Within r²SCAN, Rb2Zn3O4 (C2/c) is found to have an optical dielectric constant of 3.60, a lowest zone-center optical phonon frequency of 63 cm⁻¹, an ω_max(Γ) with LO–TO splitting of 615 cm⁻¹, a lowest polar transverse optical phonon frequency ω_TO of 71 cm⁻¹ and a zero-frequency birefringence of 0.23.
a (150)-oriented RhSrGe2 surface (No. 63) was studied in r²SCAN, where its electron work function equals 3.5 eV.
Within r²SCAN, a (332)-oriented RhNiSc4 surface (No. 97) is found to have a γ_surf of 1.4 J m-2.
Within r²SCAN, Li3PdH2 (P-3m1) is found to have a mass density of 3.62 g/cm^3, an energy relative to competing phases of 19 meV atom⁻¹, a cohesive energy per atom of 2.68 eV/atom and a D(E_F) of 0.09 per eV per atom.
Hf3TaRu4 (P4/mmm) was studied in r²SCAN, from the optical spectrum, where its Drude plasma energy ħω_p equals 4.06 eV.
BeSiAsP (No. 9) was studied in AMSET without the carriers' screening of phonons (r²SCAN's bands fitted to HSE06's, with spin-orbit coupling), where its polar optical phonon (POP) fraction of intrinsic electron scattering at 900 K equals 76 %, its AMSET peak σS² along the most favourable axis divided by σS² along the least favourable axis at equal n-type doping and 900 K equals 1.2, its (S²σ)_max along the best-performing axis (n-type, T = 900 K, AMSET) equals 71.6 μW/(cm K²), its electron conductivity σ_n at 900 K (10¹⁹ electrons/cm³, AMSET) equals 114 S/cm and its μ_e (n = 10¹⁹ cm⁻³, 900 K, AMSET) equals 71 cm²/(V s).
GaHf2Si (No. 38) was studied in r²SCAN, where its total magnetic moment per atom equals 0.0 Bohr magnetons per atom.
The (331) surface of MgCd3S4 (P-43m) was studied in r²SCAN, where its γ_surf equals 0.7 J m-2.